DFT (LDA) run on (11-20) ordered Mg0.5Cd0.5S0.5Se0.5 surface in P3m1, 8.4-Å-thick slab finished: calculated electronic band gap = 1.96 eV
PBE+D3(BJ) run on ordered GaTe0.5Se0.5 in R3m, 2D form, 3 ML finished: ⟨dNN⟩ = 2.518 Å, thickness between the outermost atoms = 21.09 Å, mean spacing of neighbouring layers = 8.088 Å
DFT-r2SCAN run on NbVO4 in I41md, neutral Nb vacancy, 36-atom cell finished: DOS within ~0.4 eV of EF = 0.170 states/eV per atom, spin polarisation in the vicinity of the Fermi level = 99.13 %, net spin magnetization integrated over the cell = 7 μB, max. atomic spin moment ms = 1.311 μB
PBE+U run on HfTiO4 in I41/a (remark: doubtful: the cell and its end members may not have kept one structure) finished: ΔH_mix relative to HfO2 (P42/nmc) and TiO2 (P42/nmc) = -58.64 meV atom⁻¹
HSE06@PBE run on (100) ordered Ga0.6Al0.4As surface in Imm2, 8.1-Å-thick slab finished: calculated smallest direct gap = 1.753 eV [experimental value: Ga0.6Al0.4As (alloy, F-43m): band gap = 1.92 eV (film, 296 K, band-edge photoluminescence peak energy, composition by AES)]
DFT-PBE run on BiHfPd in I4mm finished: DOS within ~0.2 eV of EF = 0.483 states/eV per atom, average vF = 5.310 10⁵ m/s, G_VRH = 24.95 GPa, VRH Young's modulus = 68.18 GPa, elastic modulus C11 = 138.4 GPa, elastic modulus C12 = 70.37 GPa
DFT-PBEsol run on HfSeTe, 2D form finished: DOS within ~0.4 eV of EF = 0.215 states/eV per atom
DFT-r2SCAN run on Cu2HgBr4 in I-42m, Bi substituting for Hg, 1 in 5 finished: lattice parameter a = 5.651 Å, cell parameter along the c axis = 12.37 Å, mean distance between the dopant and its 4 nearest neighbours = 2.805 Å, ΔV/V (per-atom volumes) = 2.394 %
SevenNet-l3i5+D3(BJ) (machine-learned potential) run on ordered Mg0.5Cd0.25Zn0.25O in Pmm2, neutral oxygen vacancy defect (site 1 of 4), 32-site supercell, all Δμ = 0 relative to the elemental phases finished: E_f = 4.67 eV
optB86b-vdW run on SiGe5N8 in I-4, neutral Ge vacancy (site 1 of 2), 28-atom cell finished: net spin magnetization integrated over the cell = 4.001 μB, max. atomic spin moment ms = 0.484 μB
PBEsol+D3(BJ) run on SnGe2Si7C2 in Cm finished: DOS within ~0.4 eV of EF = 0.121 states/eV per atom
DFT-PBE run on (001) alpha-NaO3V surface, 5.5-Å-thick slab finished: electron affinity (EA) = 3.81 eV
MS2 run on (001) Al2Ga2GeO8 surface in C2/m, 15.2-Å-thick slab finished: electron affinity (EA) = 5.15 eV
optB88-vdW run on (100) rutile-type O2Si surface, 6.4-Å-thick slab finished: ionisation energy = 8.92 eV [experimental value: O2Si (amorphous): ionisation energy = 9.4 eV]
RPBE run on (110) AlN surface in F-43m, 15.5-Å-thick slab (remark: doubtful: it includes the strain energy of another functional's geometry) finished: specific surface energy = 2.12 J/m^2
DFT (LDA) run on (010) AsGa2InP2 surface in Imm2, 12.0-Å-thick slab finished: electron affinity (EA) = 4.59 eV